First-principles data

Bi2RuFeO6 [R3], uniaxial [0001] strain of +1.6%, laterally clamped; PBEsol; net magnetic moment: 0.39 μB/atom
rutile molybdenum dioxide [P4_2/mnm], optimized at 5 GPa from a rutile starting geometry; r2SCAN; net magnetic moment: 0.67 μB/atom